1. ZrCuGeAs (space group P4/nmm), Si substituting for Ge, 12.5% Si: DFT-r2SCAN cell parameter a 3.707 angstrom, c lattice constant 9.656 angstrom, mean dopant–neighbour distance over the 8 closest atoms 2.720 angstrom, relative change in mean atomic volume -0.383 %
2. Ga4 Pt3 Y2 Zn1 (space group C222), gold incorporated on the platinum sublattice (4-fold site), 1 out of 9: DFT-r2SCAN cell parameter a 5.875 angstrom, lattice constant b 5.891 angstrom, c lattice constant 10.66 angstrom, mean dopant–neighbour distance over the 4 closest atoms 2.591 angstrom, relative change in mean atomic volume 0.662 %
3. Sb2AsS2 (space group C2/m), B substituting for As, 1 in 6: r²SCAN+D3(BJ) cell parameter a 10.81 angstrom, lattice constant b 3.930 angstrom, c lattice constant 12.58 angstrom, mean dopant–neighbour distance over the 3 closest atoms 2.196 angstrom, relative change in mean atomic volume -0.693 %
4. C1 Ga2 Mo2 (space group P63/mmc), zinc incorporated on the molybdenum sublattice, 1 out of 16: DFT-r2SCAN cell parameter a 3.040 angstrom, c lattice constant 18.02 angstrom, mean dopant–neighbour distance over the 3 closest atoms 2.340 angstrom, relative change in mean atomic volume 0.041 %
5. In2 O8 Sn1 Te1 (space group Cmmm), aluminum incorporated on the tin sublattice, 1 out of 4: DFT-r2SCAN cell parameter a 6.639 angstrom, lattice constant b 6.940 angstrom, c lattice constant 6.370 angstrom, mean dopant–neighbour distance over the 6 closest atoms 1.970 angstrom, relative change in mean atomic volume -1.279 %
6. rutile SnO2 (space group P42/mnm), phosphorus incorporated on the oxygen sublattice, with 3.12% phosphorus: DFT-r2SCAN cell parameter a 4.815 angstrom, c lattice constant 3.222 angstrom, mean dopant–neighbour distance over the 3 closest atoms 2.362 angstrom, relative change in mean atomic volume 3.014 %
7. Rb2LiAsO4 (space group Cmc21), N substituting for O (site 3 of 3), 1 in 24: DFT-HSE06 cell parameter a 5.830 angstrom, lattice constant b 11.88 angstrom, c lattice constant 7.922 angstrom, mean dopant–neighbour distance over the 2 closest atoms 1.890 angstrom, relative change in mean atomic volume 0.463 %
8. As2 Fe1 U1 (space group P4/nmm), cobalt incorporated on the iron sublattice, with 12.5% cobalt: DFT-PBEsol cell parameter a 3.933 angstrom, c lattice constant 8.581 angstrom, mean dopant–neighbour distance over the 4 closest atoms 2.383 angstrom, relative change in mean atomic volume 0.163 %
9. GdNiO3 (space group Pnma), S substituting for O (4-fold site), 1 in 24: DFT-PBEsol cell parameter a 5.465 angstrom, lattice constant b 7.517 angstrom, c lattice constant 5.250 angstrom, mean dopant–neighbour distance over the 2 closest atoms 2.100 angstrom, relative change in mean atomic volume 2.591 %
10. tarbuttite (HZn2PO5), antimony incorporated on the zinc sublattice (site 2 of 2), with 12.5% antimony: DFT-r2SCAN cell parameter a 5.690 angstrom, lattice constant b 5.750 angstrom, c lattice constant 6.552 angstrom, mean dopant–neighbour distance over the 5 closest atoms 2.390 angstrom, relative change in mean atomic volume 5.390 %
11. Al1 As4 Ga3 (space group P3m1), nitrogen incorporated on the arsenic sublattice (site 6 of 8), 1 out of 24: DFT-r2SCAN cell parameter a 3.963 angstrom, c lattice constant 26.07 angstrom, mean dopant–neighbour distance over the 4 closest atoms 2.048 angstrom, relative change in mean atomic volume -2.697 %
12. Ag1 In1 S5 Zn3 (space group P1): DFT-HSE06 cell parameter a 6.458 angstrom, lattice constant b 6.829 angstrom, c lattice constant 10.44 angstrom